{"formula": "InAu₂ZnGa", "sg": "P3m1, No. 156", "xc": "PET-MAD-S 1.6 (machine-learned potential)", "Voigt–Reuss–Hill shear modulus [GPa]": 6.11, "isotropic Young's modulus in the Voigt–Reuss–Hill (VRH) scheme [GPa]": 17.83, "c11 [GPa]": 100.7, "c12 [GPa]": 93.11, "c13 [GPa]": 64.55, "c33 [GPa]": 68.37}
{"formula": "AgZn₂AlTe₄", "sg": "I-42m, No. 121", "xc": "PET-OMat-S (machine-learned potential)", "Voigt–Reuss–Hill shear modulus [GPa]": 18.33, "isotropic Young's modulus in the Voigt–Reuss–Hill (VRH) scheme [GPa]": 47.98, "c11 [GPa]": 58.03, "c12 [GPa]": 34.26, "c13 [GPa]": 34.04, "c33 [GPa]": 56.01}
{"formula": "SrCoF₆", "sg": "R-3m, No. 166", "xc": "GGA-PBEsol", "remark": "doubtful", "Voigt–Reuss–Hill shear modulus [GPa]": 24.43, "isotropic Young's modulus in the Voigt–Reuss–Hill (VRH) scheme [GPa]": 64.93, "c11 [GPa]": 84.17, "c12 [GPa]": 50.48, "c13 [GPa]": 41.34, "c33 [GPa]": 144.9}
{"formula": "Al₇P₄Sb₃", "sg": "R3m, No. 160", "xc": "GGA-PBEsol", "Voigt–Reuss–Hill shear modulus [GPa]": 36.33, "isotropic Young's modulus in the Voigt–Reuss–Hill (VRH) scheme [GPa]": 92.60, "c11 [GPa]": 122.5, "c12 [GPa]": 42.60, "c13 [GPa]": 37.11, "c33 [GPa]": 137.1}
{"formula": "Au₄Ag", "sg": "I4/mmm, No. 139", "xc": "PET-OMat-S (machine-learned potential)", "Voigt–Reuss–Hill shear modulus [GPa]": 12.37, "isotropic Young's modulus in the Voigt–Reuss–Hill (VRH) scheme [GPa]": 35.91, "c11 [GPa]": 146.9, "c12 [GPa]": 103.3, "c13 [GPa]": 118.0, "c33 [GPa]": 132.6}
{"formula": "K3La2TbS6", "sg": "C2/m", "xc": "GGA-PBEsol", "Voigt–Reuss–Hill shear modulus [GPa]": 24.97, "isotropic Young's modulus in the Voigt–Reuss–Hill (VRH) scheme [GPa]": 62.44, "highest Gamma-point phonon wavenumber of the calculated cell [cm-1]": 250.1, "largest atomic spin magnetic moment [Bohr magnetons]": 5.860, "alloy formation enthalpy from the R-3m parent compounds KTbS₂ and KLaS₂ [meV per atom]": 5.099, "VRH Poisson's ratio": 0.250}
{"formula": "AlVO4", "sg": "Cmcm", "xc": "PET-OMAD-S+D3(BJ) (machine-learned potential)", "Voigt–Reuss–Hill shear modulus [GPa]": 89.74, "isotropic Young's modulus in the Voigt–Reuss–Hill (VRH) scheme [GPa]": 213.3, "highest Gamma-point phonon wavenumber of the calculated cell [cm-1]": 976.0, "VRH Poisson's ratio": 0.188, "isotropic aggregate VP [km/s]": 7.918, "polycrystalline transverse sound velocity [km/s]": 4.906}
{"formula": "Sn₂GeSi₅", "sg": "Pm, No. 6", "xc": "PET-MAD-S 1.6 (machine-learned potential)", "Voigt–Reuss–Hill shear modulus [GPa]": 38.95, "isotropic Young's modulus in the Voigt–Reuss–Hill (VRH) scheme [GPa]": 98.10, "VRH Poisson's ratio": 0.259, "Vickers hardness (empirical model) [GPa]": 5.881, "isotropic aggregate VP [km/s]": 5.536, "polycrystalline transverse sound velocity [km/s]": 3.155}
{"formula": "Ba₂TiPtO₆", "sg": "Fm-3m, No. 225", "xc": "r²SCAN", "Voigt–Reuss–Hill shear modulus [GPa]": 97.72, "isotropic Young's modulus in the Voigt–Reuss–Hill (VRH) scheme [GPa]": 248.1, "c11 [GPa]": 307.7, "c12 [GPa]": 115.2, "c44 [GPa]": 98.70}
{"formula": "Ca₃Se₂Te", "sg": "P-3m1, No. 164", "xc": "PET-OMAD-S (machine-learned potential)", "Voigt–Reuss–Hill shear modulus [GPa]": 29.96, "isotropic Young's modulus in the Voigt–Reuss–Hill (VRH) scheme [GPa]": 73.59, "c11 [GPa]": 82.48, "c12 [GPa]": 22.72, "c13 [GPa]": 29.99, "c33 [GPa]": 75.82}
{"formula": "Mg₂CdZnSe₄", "sg": "I-42m, No. 121", "xc": "PET-OMAD-S (machine-learned potential)", "Voigt–Reuss–Hill shear modulus [GPa]": 15.84, "isotropic Young's modulus in the Voigt–Reuss–Hill (VRH) scheme [GPa]": 43.04, "c11 [GPa]": 63.49, "c12 [GPa]": 45.01, "c13 [GPa]": 44.11, "c33 [GPa]": 62.66}
{"formula": "BaMoO₄", "sg": "Cmcm, No. 63", "xc": "GGA-PBEsol", "Voigt–Reuss–Hill shear modulus [GPa]": 13.55, "isotropic Young's modulus in the Voigt–Reuss–Hill (VRH) scheme [GPa]": 36.54, "VRH Poisson's ratio": 0.348, "isotropic aggregate VP [km/s]": 3.630, "polycrystalline transverse sound velocity [km/s]": 1.752}
{"formula": "Zr2PtPd", "sg": "Amm2", "xc": "MACE-MPA-0 (machine-learned potential)", "Voigt–Reuss–Hill shear modulus [GPa]": 40.50, "isotropic Young's modulus in the Voigt–Reuss–Hill (VRH) scheme [GPa]": 110.3, "VRH Poisson's ratio": 0.362, "isotropic aggregate VP [km/s]": 4.245, "polycrystalline transverse sound velocity [km/s]": 1.972, "Debye temperature ΘD from the average sound velocity [K]": 246.5}
{"formula": "Au₂InGaTe₄", "sg": "I-42m, No. 121", "xc": "GGA-PBEsol", "Voigt–Reuss–Hill shear modulus [GPa]": 16.26, "isotropic Young's modulus in the Voigt–Reuss–Hill (VRH) scheme [GPa]": 44.20, "c11 [GPa]": 65.52, "c12 [GPa]": 45.27, "c13 [GPa]": 45.98, "c33 [GPa]": 64.17}
{"formula": "GaVO₄", "sg": "Cmcm, No. 63", "xc": "PET-MAD-S 1.6 (machine-learned potential)", "Voigt–Reuss–Hill shear modulus [GPa]": 61.53, "isotropic Young's modulus in the Voigt–Reuss–Hill (VRH) scheme [GPa]": 155.4, "VRH Poisson's ratio": 0.263, "isotropic aggregate VP [km/s]": 6.557, "polycrystalline transverse sound velocity [km/s]": 3.719, "Debye temperature ΘD from the average sound velocity [K]": 545.6}
{"formula": "Sr₃In₄O₉", "sg": "R32, No. 155", "xc": "GGA-PBEsol", "Voigt–Reuss–Hill shear modulus [GPa]": 40.13, "isotropic Young's modulus in the Voigt–Reuss–Hill (VRH) scheme [GPa]": 108.6, "c11 [GPa]": 202.7, "c12 [GPa]": 106.1, "c13 [GPa]": 66.36, "c33 [GPa]": 227.8}
{"formula": "CaYGe₂", "sg": "Amm2, No. 38", "xc": "PET-OMAD-S (machine-learned potential)", "Voigt–Reuss–Hill shear modulus [GPa]": 42.99, "isotropic Young's modulus in the Voigt–Reuss–Hill (VRH) scheme [GPa]": 105.9, "VRH Poisson's ratio": 0.232, "isotropic aggregate VP [km/s]": 4.955, "polycrystalline transverse sound velocity [km/s]": 2.928, "Debye temperature ΘD from the average sound velocity [K]": 341.1}
{"formula": "BaMgSO", "sg": "Cmcm, No. 63", "xc": "CHGNet 0.3.0 (machine-learned potential)", "Voigt–Reuss–Hill shear modulus [GPa]": 18.60, "isotropic Young's modulus in the Voigt–Reuss–Hill (VRH) scheme [GPa]": 49.65, "highest Gamma-point phonon wavenumber of the calculated cell [cm-1]": 584.5, "VRH Poisson's ratio": 0.335, "isotropic aggregate VP [km/s]": 4.247, "polycrystalline transverse sound velocity [km/s]": 2.117}
{"formula": "Pd₄AuCu", "sg": "P4/mmm, No. 123", "xc": "PET-MAD-S 1.6 (machine-learned potential)", "Voigt–Reuss–Hill shear modulus [GPa]": 44.86, "isotropic Young's modulus in the Voigt–Reuss–Hill (VRH) scheme [GPa]": 123.1, "c11 [GPa]": 218.6, "c12 [GPa]": 112.0, "c13 [GPa]": 147.7, "c33 [GPa]": 189.3}
{"formula": "AgZn₂InSe₄", "sg": "I-42m, No. 121", "xc": "PET-MAD-S 1.6 (machine-learned potential)", "Voigt–Reuss–Hill shear modulus [GPa]": 19.88, "isotropic Young's modulus in the Voigt–Reuss–Hill (VRH) scheme [GPa]": 53.18, "c11 [GPa]": 69.55, "c12 [GPa]": 45.46, "c13 [GPa]": 47.03, "c33 [GPa]": 73.25}
{"formula": "Mg5Sn3Se8", "sg": "R-3m", "xc": "PET-OMat-S (machine-learned potential)", "Voigt–Reuss–Hill shear modulus [GPa]": 29.39, "isotropic Young's modulus in the Voigt–Reuss–Hill (VRH) scheme [GPa]": 74.39, "c11 [GPa]": 88.60, "c12 [GPa]": 32.34, "c13 [GPa]": 36.48, "c33 [GPa]": 88.04}
{"formula": "Sb₂O₂S", "sg": "Pnnm, No. 58", "xc": "GGA-PBEsol", "Voigt–Reuss–Hill shear modulus [GPa]": 36.82, "isotropic Young's modulus in the Voigt–Reuss–Hill (VRH) scheme [GPa]": 90.86, "highest Gamma-point phonon wavenumber of the calculated cell [cm-1]": 576.2, "VRH Poisson's ratio": 0.234, "isotropic aggregate VP [km/s]": 4.117, "polycrystalline transverse sound velocity [km/s]": 2.427}
{"formula": "Ca₄BiSe₂I", "sg": "I4/mmm, No. 139", "xc": "PET-OMat-S (machine-learned potential)", "Voigt–Reuss–Hill shear modulus [GPa]": 23.08, "isotropic Young's modulus in the Voigt–Reuss–Hill (VRH) scheme [GPa]": 57.12, "c11 [GPa]": 84.67, "c12 [GPa]": 15.42, "c13 [GPa]": 14.01, "c33 [GPa]": 71.10}
{"formula": "Zn₂SnSiAs₄", "sg": "I-42m, No. 121", "xc": "GGA-PBEsol", "Voigt–Reuss–Hill shear modulus [GPa]": 36.72, "isotropic Young's modulus in the Voigt–Reuss–Hill (VRH) scheme [GPa]": 93.38, "c11 [GPa]": 101.4, "c12 [GPa]": 51.15, "c13 [GPa]": 51.70, "c33 [GPa]": 101.1}